DFT results

With PBE, we obtain for FePtNi [P3m1] a total magnetic moment per atom of 1.25 μ_B/atom.
Calculations on Cs₃MnF₅ [P4/mbm, #127] with PBE+U yield a total magnetic moment per atom of 0.56 μ_B/atom.
With r2SCAN, we obtain for Nb₂TiVSe₈ [C2/m, #12] ((001) biaxial strain, ε = +1.5%) a total magnetic moment per atom of 0.22 μ_B/atom.
Calculations on K3CoF5 [I4/mcm] with r2SCAN yield a total magnetic moment per atom of 0.33 μ_B/atom.